Calculated properties

With r2SCAN meta-GGA, we obtain for Ga2Pt3Er (P63/mmc) a rigidity modulus of 62 GPa and a Young's modulus of 165 GPa.
With r2SCAN meta-GGA, we obtain for GeSeS (P21/c) a rigidity modulus of 7 GPa and a Young's modulus of 18 GPa.